{"compound": "Rb2Cd3InAs4", "space_group": "Cm, No. 8", "method": "r2SCAN+rVV10", "majority-minus-minority spin polarisation of the current [%]": 0.0, "√⟨v_F²⟩ [10⁵ m/s]": 3.56, "smallest principal plasma frequency [eV]": 1.07, "ρλ product [10⁻¹⁶ Ω m²]": 55.3, "best-axis ρλ product [10⁻¹⁶ Ω m²]": 35.5, "product of bulk resistivity and mean free path along the least favourable axis [10⁻¹⁶ Ω m²]": 158.9}
{"compound": "KTl2NbTe4", "space_group": "I-42m, No. 121", "method": "r2SCAN with spin-orbit coupling", "r²SCAN spin-splitting energy ΔE at the CBM [meV]": 0.000, "uniaxial share of the spin texture around the valence band maximum, calculated with r2SCAN [%]": 99, "VBM spin splitting (r2SCAN) [meV]": 9, "r²SCAN linear spin-splitting constant α_VBM [eV Å]": 0.40, "valley splitting energy at the top of the valence band with the r2SCAN meta-GGA [meV]": 0.000}
{"compound": "K3Cu3Bi2", "space_group": "R-3m, No. 166", "method": "HSE", "calculated minimum direct band gap [eV]": 1.74}
{"compound": "Zr3O", "space_group": "R-3c, No. 167", "method": "r²SCAN", "density [g/cm^3]": 6.69, "energy above the convex hull of competing phases [meV per atom]": -13, "atomisation energy per atom [eV atom⁻¹]": 6.50, "Fermi-level density of states [per eV per atom]": 0.34}
{"compound": "BaGaGeH", "space_group": "P3m1, No. 156", "method": "r2SCAN with spin-orbit coupling", "valley splitting energy at the top of the valence band with the r2SCAN meta-GGA [meV]": 0.000}
{"compound": "NaBiTi2O6", "space_group": "R32, No. 155", "method": "HSE", "atomic volume [Å^3/atom]": 11.2}
{"compound": "ScCl3", "space_group": "Pm-3m, No. 221", "method": "r²SCAN", "calculated minimum direct band gap [eV]": 3.66}
{"compound": "celestine (SrSO4)", "method": "HSE", "calculated minimum direct band gap [eV]": 8.12, "density [g/cm^3]": 3.90, "energy above the convex hull of competing phases [meV per atom]": 14, "expt.": "density 3.96 g/cm³ (celestine)"}
{"compound": "BaN", "space_group": "C2/m, No. 12", "method": "HSE", "calculated bandgap energy [eV]": 0.00}
{"compound": "InVO4", "space_group": "Cmm2", "system": "no spin", "method": "r2SCAN+rVV10", "heat of formation [eV atom⁻¹]": -2.25}
{"compound": "Pb4Al2O7", "space_group": "P-3m1, No. 164", "method": "r²SCAN", "electron DOS mass [m₀]": 0.77, "effective electron mass mn* in the direction of lowest mass [m₀]": 0.47, "largest principal value of the conduction-band effective mass tensor [m₀]": 0.53, "energy separation to the next conduction band at the CBM [eV]": 1.79, "m*_DOS,h [m₀]": 2.15, "lowest hole effective mass in any crystal direction [m₀]": 0.46}
{"compound": "Li2Ca5Hf10N16", "space_group": "R-3m, No. 166", "method": "r2SCAN+rVV10", "total magnetic moment per atom [μB/atom]": 0.00}
{"compound": "calcite-type ScBO3", "system": "temperature: 300", "method": "Boltzmann equation in PET-MAD, on a structure that the potential relaxed and DFT didn't", "off-diagonal fraction κOD/κL at 300 K (phonon Boltzmann transport, MLFF) [%]": 3, "relative weight of the four-phonon channel in the scattering of phonons that carry heat, from MLIP-based Boltzmann transport at 300 K [%]": 6, "mean free path above which phonons carry half of the heat at 300 K (Boltzmann transport, machine-learned potential) [nm]": 29.0}
{"compound": "ThPoTe3", "space_group": "P4/nmm", "method": "rev-vdW-DF2", "total magnetic moment per atom [μB/atom]": 0.00}
{"compound": "NaGeP", "space_group": "R3m, No. 160", "method": "r2SCAN+rVV10", "heat of formation [eV atom⁻¹]": -0.34}
{"compound": "RbYI3", "space_group": "P6_3/m, No. 176", "method": "r2SCAN+rVV10", "total magnetic moment per atom [μB/atom]": 0.00}